Calculated properties

Ge on Sn's site in free-standing monolayer SnO; HSE06; most stable charge with Fermi level in mid gap 0.00 e; highest stable charge 2 e; lowest stable charge 0.00 e
OH on N's site in free-standing monolayer h-BN; rev-vdW-DF2; most stable charge with Fermi level in mid gap 0.00 e
atomic gold adsorbed on a freestanding buckled honeycomb monolayer of antimony; HSE06; most stable charge with Fermi level in mid gap 0.00 e; highest stable charge 1 e; lowest stable charge -1 e
vacancy–substitutional complex V_S–Y_W in a freestanding 2H-WS<sub>2</sub> sheet; rev-vdW-DF2 (remark: a further charge may be stable); most stable charge with Fermi level in mid gap -1 e
Ag on Sn's site in free-standing monolayer 1T-SnS2; rev-vdW-DF2; most stable charge with Fermi level in mid gap 0.00 e
Os-for-Mo substitution in a freestanding 2H-phase MoS<sub>2</sub> monolayer; rev-vdW-DF2; most stable charge with Fermi level in mid gap 0.00 e
P-for-Se substitution in a freestanding 2H-phase MoSe<sub>2</sub> monolayer; dielectric-dependent range-separated hybrid r2SCAN; most stable charge with Fermi level in mid gap -1 e; highest stable charge 0.00 e; lowest stable charge -1 e
O-for-Se substitution in a freestanding 2H-phase WSe<sub>2</sub> monolayer; HSE06; most stable charge with Fermi level in mid gap 0.00 e; only stable charge 0.00 e
OH occupying one Se site in an unsupported 1T-phase SnSe<sub>2</sub> monolayer; r2SCAN+rVV10; most stable charge with Fermi level in mid gap 1 e
substitutional defect Sb_Ga in an unsupported GaTe sheet one monolayer thick; r2SCAN+rVV10; most stable charge with Fermi level in mid gap 0.00 e
OH on P's site in free-standing monolayer phosphorene; dielectric-dependent range-separated hybrid r2SCAN; most stable charge with Fermi level in mid gap 0.00 e; only stable charge 0.00 e
N on As's site in free-standing monolayer arsenene (buckled honeycomb); rev-vdW-DF2; most stable charge with Fermi level in mid gap 0.00 e
P_Se substitutional impurity in unsupported Janus monolayer WSSe with 2H structure; r2SCAN+rVV10; most stable charge with Fermi level in mid gap -1 e
substitutional defect Na_In in an unsupported InSe sheet one monolayer thick; r2SCAN+rVV10 (remark: a further charge may be stable); most stable charge with Fermi level in mid gap 0.00 e
free-standing GaSe monolayer with an H adatom; rev-vdW-DF2; most stable charge with Fermi level in mid gap 1 e
Au adatom on a freestanding 1T-phase HfS<sub>2</sub> monolayer; dielectric-dependent range-separated hybrid r2SCAN; most stable charge with Fermi level in mid gap 1 e; highest stable charge 1 e; lowest stable charge -1 e